| Compound | Symmetry | System | Method | Remark | Result |
|---|---|---|---|---|---|
| a-SiO2 (1 OH per 6 Si, Si36O75H6 supercell) | - | reaction Si-OH + HCl → Si-Cl + H2O of one molecule with one Si-OH bond, at one 1.61 Å bond picked for a low transition state, with the attacked Si bonded to 4 O, and the leaving O to 1 H and 1 Si at an angle of 125° to the bond | r2SCAN+rVV10 | the glass is a bond-switching model; the highest of 2 saddles | zero-point energy correction to the transition-state energy relative to the free gas and the empty glass 0.12 eV |
| MeCHO adsorbed on Si(100)-(2×1), with one H on each dimer atom | - | coverage 0.85 per nm², intact | ωB97M-V//r2SCAN+rVV10 | not checked against measurements; at best metastable, as a reacted form is lower in r2SCAN+rVV10 | electronic adsorption energy ΔE_ads, exothermic negative -0.38 eV |
| amorphous InGaZnO4 with a low mass density of 5.24 g cm⁻³ | - | O atom (bonded to 2 In and 1 Ga; 3.77 Å from the defect) at an O vacancy holding two H (charge +2; as one H on metal and a hydroxyl; the missing O was bonded to 2 Ga and 1 Zn; nearest metals Ga at 1.7 Å, Ga at 1.9 Å, In at 4.0 Å, Ga at 4.0 Å and Zn at 4.2 Å) | HSE06 on r2SCAN geometries | such values missed their lab check; a learned potential made the glass | ¹⁷O quadrupolar coupling constant C_Q 5.01 MHz |
| SiH2Cl* → SiH2* + Cl* on the Si-terminated NiSi2(111) surface | - | - | RPBE//rev-vdW-DF2 | not checked against measurements | reaction energy with each species adsorbed separately -0.01 eV |
| Al3Ru2 | #139 | substitutional Si on the Al site, the 2a Al site | r2SCAN meta-GGA | - | ΔV_rel, 245-site supercell -2.8 Å3; d_min(defect–Ru) 2.60 Å; QTAIM charge of the Si defect atom 0.36 e |
| ytterbium-doped tetragonal Hf0.5Zr0.5O2 (space group P42/nmc) with Yb on 18.8% of its cation sites and compensating vacancies on 4.69% of its O sites | - | stress-free, one quasi-random Hf13Zr13Yb6O61 cell | r2SCAN+rVV10 | nearer to cubic than to tetragonal | mass density ρ 8.552 g/cm3; effective infrared-active mode frequency 242 cm^-1 |
| fluorinated wurtzite ZnO(10-10) with 11.9 F/nm² | - | reaction Zn* + 2 F* + 2 THF(g) → Zn vacancy + ZnF2(THF)2(g) at a top Zn atom (originally bonded to 4 F and 1 O), 1.34 nm² cell | rev-vdW-DF2//r2SCAN+rVV10 | not checked against measurements; the surface is metastable, as it has a lower form | ΔE_rxn per atom removed (overall reaction) 0.83 eV |
| bixbyite indium oxide | #206 | substitutional K on the In site, S6-symmetric In site, charge -2, no free-carrier scattering, 1e20 defects/cm³ | r2SCAN + T-matrix and Boltzmann transport | this method missed its lab check on dopants that give free carriers; the defect's scattering is probably a little low; rough, as an atom is too loosely held to be harmonic | phonon thermal conductivity at 200 K 18.8 W m⁻¹ K⁻¹; phonon thermal conductivity at 400 K 8.77 W m⁻¹ K⁻¹; phonon thermal conductivity at 600 K 5.96 W m⁻¹ K⁻¹ |
| gas-phase reaction MoBr → Mo + Br | - | - | a collision-limit estimate on ωB97M(2)//PBE0-D3(BJ) | not checked against measurements | log₁₀ of the upper-bound high-pressure-limit rate coefficient in s⁻¹ at 200 °C -20.9; log₁₀ of the upper-bound high-pressure-limit rate coefficient in s⁻¹ at 300 °C -14.7; log₁₀ of the upper-bound high-pressure-limit rate coefficient in s⁻¹ at 400 °C -10.4 |
| ordered Hf0.5Zr0.5O2 | #65 | substitutional Er on the Zr site | r2SCAN with HSE06 band edges + a polaron self-interaction correction | such peaks were too low in GaN; this method missed its lab check on levels | vertical emission energy for radiative electron capture by the 0 state 3.57 eV |
| F⁻ production by DEA to gas-phase SeOF4 with SeOF3 as the neutral fragment | - | - | CCSD(T)//ωB97X-D3(BJ) | not checked against measurements | thermochemical onset at 0 K -0.07 eV |
| amorphous HfO2 with 6.7 F per nm² | - | reaction Hf* + 4 F* + 2 H2(g) → Hf vacancy + HfH2F2(g) + 2 HF(g) at a top Hf atom (originally bonded to 5 F and 1 O), 1.19 nm² cell | ωB97M-V//r2SCAN+rVV10 | r2SCAN+rVV10 missed its lab check on which materials etch; one patch of a glass that a learned potential made; the surface is metastable, as it has a lower form | ΔE_rxn per atom removed (overall reaction) 8.68 eV |
| gaseous Co(SiH3)(CO) | - | name: carbonyl(silyl)cobalt | B2GP-PLYP-D3(BJ)//ωB97X-D3(BJ) | not checked against measurements | IP_vert 8.72 eV; IE_ad 7.70 eV; EA_v 0.68 eV; adiabatic electron affinity Eea 0.88 eV |
| a free-standing (010) film of 10 cation layers cut from β (C2/m) Ga2O3 | - | indexed on a 12.2 × 3.0 × 5.8 Å cell, with 3 × (O replaced by 2 F) on each face per 69 Å² cell | r2SCAN+rVV10 | not checked against measurements | cation layer 1–2 spacing change vs. bulk (layer 1 at surface, avg. of both sides) -7.5 %; cation layer 2–3 spacing change vs. bulk (layer 1 at surface, avg. of both sides) -0.8 %; cation layer 3–4 spacing change vs. bulk (layer 1 at surface, avg. of both sides) 1.8 %; cation layer 4–5 spacing change vs. bulk (layer 1 at surface, avg. of both sides) -1.6 %; cation layer 5–6 spacing change vs. bulk (layer 1 at surface, avg. of both sides) 1.4 % |
| bare Ru(0001) | - | reaction Ti(NMe2)4 → C8H23N4Ti* + H* (by C-H scission; Ti(NMe2)4 = tetrakis(dimethylamido)titanium) at a full inhibitor layer of bis(dimethylamino)dimethylsilane (bound by SiMe2(NMe2)2 → SiC6H17N2* + ½ H2; 1.9 per nm²), less one molecule per cell,, 1.57 nm² cell, gas at 10 Pa | transition-state theory on r2SCAN+rVV10 | not checked against measurements; with estimated vibrations | Arrhenius activation energy at 250 °C, relative to the adsorbed state 0.36 eV; lg(A/s⁻¹) for the forward reaction of the adsorbed reactant, T = 250 °C 8.1; log10(k/s⁻¹) from the adsorbed state at 250 °C 4.6; common logarithm of the rate coefficient for the reverse process (per second) at 250 °C 4.2; lg of the reactive collision probability at the surface at 250 °C -3.8 |
| the aqueous equilibrium [Co(H2O)6]²⁺ + NH2OH ⇌ [Co(NH2OH)(H2O)5]²⁺ + H2O | - | ligand, in any protonation state: hydroxylamine | ωB97M-V/SMD//B3LYP-D4 with no outer waters | this method missed its lab check; the method's mean absolute error on like measurements is 8.1 log units | log K for binding at 25 °C 0.9; standard Gibbs energy of reaction (ΔrG°) at 25 °C -4.9 kJ/mol |
| diamond (carbon) | - | substitutional Cu, charge +1, spin 1, about C3v symmetry, nucleus: C with 4 C at 1.52 to 1.55 Å, 3.92 Å from the atom with the most spin, mean of 6 alike | HSE06 hybrid DFT | - | isotropic HFCC for ¹³C 12.9 MHz; dipolar part of the ¹³C hyperfine interaction, (A∥ − A_iso)/2 2.47 MHz; Voronoi spin population of the atom 0.035 electrons; net s-electron spin within the atom's projector augmented-wave sphere 0.004 electrons; local p-channel spin population (PAW-sphere projection) 0.023 electrons |
| 1T-HfS2 | P-3m1 | interstitial As | HSE06 hybrid DFT | a lower state may be missing; the guest may have taken a host atom's site; a further charge may be stable; this method missed its lab check | maximum stable charge state 3 e |
| clean W(100) surface | - | one impact of a neutral 25 eV He atom, incident along the normal, on a line that passes 1.65 Å from W at the top and 1.80 Å from W at the top, slab at 0 K | r2SCAN molecular dynamics | one trajectory, not a mean | kinetic energy of the remaining atoms at the end of the simulation (104 fs) 1.32 eV; final potential energy gain after 104 fs 1.48 eV; time-integrated power lost through damping to the surrounding solid at the end of the 104 fs trajectory 0.09 eV |
| Al/Rh-terminated RhAl(110) with adsorbed Al(CH3) | - | - | rev-vdW-DF2 | - | closest Al(ads)–Rh(surf) contact 2.46 Å; shortest bond from adsorbate Al to surface Al 2.91 Å; Al-C bond length of the adsorbed species 1.95 Å; C-H bond length of the adsorbed species 1.10 Å |
| acetylacetone (enol) adsorbed on bare CoSi2(111), ending in a Si-Co-Si trilayer | - | coverage 0.91 per nm², intact | r2SCAN+rVV10 | not checked against measurements | electronic adsorption energy ΔE_ads, exothermic negative -1.26 eV |
| a vacancy of O at the 180° domain wall on (100) in polar orthorhombic (Pca21) Hf0.5Zr0.5O2 | - | with the tetragonal pattern reversed and the polar layers in register, cations ordered in planes that alternate along c, charge +2, defect at (0.25, 0.25, 0.25) of the non-polar parent's cell, 4-fold O site, one defect per 51 Å² of wall, wall moving with oxygen crossing the cation plane | r2SCAN+rVV10 | not checked against measurements | ΔE‡ for motion of the undefected domain wall, same area of wall 0.112 eV |
| amorphous multicomponent oxide with In, Ga and Zn cations in a mole ratio of 1:4:1 | - | Ga atom (neighbours O at 1.83, 1.85, 1.87 and 1.94 Å; nearest metal Zn at 2.78 Å; 4.77 Å from the defect) at an O vacancy (charge +1; the missing O was bonded to 1 Ga and 2 Zn; nearest metals Zn at 1.6 Å, Ga at 2.0 Å, Zn at 2.2 Å, Ga at 3.2 Å and In at 3.6 Å) | LAK on r2SCAN geometries | a learned potential made the glass; this form is never the stable one in HSE06 | s-channel spin population in the atom's projector augmented-wave sphere 0.002 electrons; l = 1 projected spin population in the atom's PAW augmentation sphere 0.003 electrons; local d spin magnetization in the PAW sphere 0.001 electrons |
| dissociative electron ionisation of an isolated NbFCl2 molecule giving neutral NbCl2, F⁺ and 2 outgoing electrons | - | - | CCSD(T)//ωB97X-D3(BJ) | not checked against measurements | thermochemical onset at 0 K 23.13 eV |
| hydroxylated α-Al2O3(0001) with 15.3 bridging OH/nm² | - | reaction O-H* + AlMe3 → O-AlMe2* + CH4 (first ligand exchange), 1.37 nm² cell | r2SCAN+rVV10 | - | d_Al-O (new bond, final state) 1.94 Å |
| O_i in a-In-Ga-Zn-O (In:Ga:Zn = 4:1:1) | - | at a site where it rests at charge 0 as a peroxide ion, with O bonded to In at 2.10 Å, In at 2.37 Å, and O bonded to In at 2.23 Å, In at 2.28 Å | r2SCAN meta-GGA | a learned potential made the glass; not checked against measurements, and a related check on crystals missed; one site in one model | E(-2/0) - E_VBM 0.40 eV |
| alpha-quartz silica | #154 | complex of an O interstitial and substitutional As on the Si site, charge +1, C1 symmetry, local vibrational mode: the only one, in a phonon gap | r2SCAN meta-GGA | - | fractional contribution to the kinetic energy of the mode from one oxygen atom located 1.47 Å from the defect oxygen 0.51; fraction of the mode's kinetic energy localized on the defect's O atom 0.30; kinetic energy fraction of the mode localized on a Si atom near the defect 0.08; angle of the mode eigenvector to the crystallographic c axis at the defect's oxygen atom 30 ° |
| hafnium tin carbide MAX phase | - | r2SCAN structure | r2SCAN + SOC + Boltzmann transport with a constant mean free path | the same calculation in r2SCAN missed its lab check | low-field Hall coefficient R0 for H ∥ a at T = 295 K -2.35 ×10⁻¹⁰ m³/C; normal Hall coefficient at 295 K in a weak magnetic field parallel to c (negative for n-type conduction) -1.37 ×10⁻¹⁰ m³/C; orientation-averaged normal Hall coefficient at 295 K (low field, negative for n-type conduction) -2.02 ×10⁻¹⁰ m³/C |
| gaseous WI⁺ | - | quintet, cation of: tungsten monoiodide | ωB97X-D3(BJ) | - | Hirshfeld charge on W 0.76 e; Hirshfeld charge on I 0.23 e; Hirshfeld Nα − Nβ for the W atom 3.98; Hirshfeld Nα − Nβ for the I atom 0.02 |
| β-Si3N4(0001) termination carrying 6.0 NH2 + 6.0 NH per nm² | - | N atom (in C4H14N3Ti; bonded to 2 C and Ti; accepting an H bond from N; one of 2 alike) of the adsorbed product of the step N-Ti(NMe2)3* + NH3 → N-Ti(NH2)(NMe2)2* + HNMe2 (earlier: Ti(NMe2)4 binds at N-H and loses NMe2 as HNMe2), coverage 0.67 per nm² | PBEsol ΔSCF on r2SCAN+rVV10 geometries | its lab check passed, but had no case like this; the product may have lower forms | N 1s BE (vs. E_vac of the adsorbate-free surface, one-point calibration to experiment) 402.18 eV; N 1s BE shift from the substrate signal 1.63 eV |
| one potassium atom on an unsupported 1H-MoS2 monolayer with a pair of sulfur vacancies stacked directly above one another in the two faces | - | - | HSE06+rVV10 on r2SCAN+rVV10 geometries | not checked against measurements | through-sheet diffusion barrier from where the atom lands 7.24 eV |
| lone tantalum adatom on suspended monolayer 1H-WSe2 with a tungsten monovacancy | - | where it lands from below | r2SCAN+rVV10 | this method missed its lab check | height relative to the layer mid-plane (negative below) 0.00 Å |